Computed values

[DFT (r2SCAN)] Ag3CuRh2O6 (C2/m): average volume per atom = 12.4 A^3/atom